Computed values

DFT-LDA run on Ru₅Ir₄(100) slab (space group I4/mmm), 12.1 Å film finished: calculated E_gap = 0.0 eV
TM run on Hf₂ZrSnS₈ (space group Pm), ultrathin sheet, 1 layer finished: calculated E_gap = 1.1 eV
B1WC run on Cu₂HfSe₃ (space group P2₁/m) finished: calculated E_gap = 1.3 eV
PBEsol+DMFT run on 1T-NbSe2 (space group P-3m1) finished: calculated E_gap = 0.0 eV; vs expt.: NbSe2 (trigonal prismatic polymorph): band gap 0 eV (a metal, no gap)
DFT-LDA run on Mo₃Ru₂Ni(112̄0) slab (space group P6̄m2), 4.1 Å film finished: calculated E_gap = 0.0 eV
HSE06 hybrid DFT run on Pt₂Ni₅ (space group C2/m) finished: calculated E_gap = 0.0 eV
HSE06 hybrid DFT run on ordered V₂In₀.₅Al₀.₅C(112̄0) slab (space group P6̄m2), 7.3 Å film finished: calculated E_gap = 0.0 eV
HSE06 hybrid DFT run on IrRhZn4Si2 (space group P-6m2), (11-20) surface, 4.0 Å film finished: calculated E_gap = 0.0 eV
DFT (PBEsol) run on ordered BaCuP₀.₅As₀.₅ (space group Amm2) finished: calculated E_gap = 0.0 eV
HLE17 run on PtS2 (space group Fd-3m) finished: calculated E_gap = 1.5 eV; vs expt.: PtS2 (P-3m1): band gap 0.95 eV
revTPSS run on Cs₂HOCl(010) slab (space group P2₁/m), 9.3 Å film finished: calculated E_gap = 3.6 eV
GW (G₀W₀@r2SCAN) run on Al₂Si₂P₃Br₃ (space group P31m), ultrathin sheet, 3 layers finished: calculated E_gap = 3.3 eV
HSE06 hybrid DFT run on Y₂Pt₂In₃(110) slab (space group C2/m), 11.9 Å film finished: calculated E_gap = 0.0 eV
HSE06+D3(BJ) run on VPt₂S₃Se₃ (space group Cm), ultrathin sheet, 1 layer finished: calculated E_gap = 1.1 eV
DFT (PBEsol) run on SrLaCu2As2 (space group P-3m1) finished: calculated E_gap = 0.0 eV
BEEF-vdW run on IrIn₅ (space group I4/mcm) finished: calculated E_gap = 0.0 eV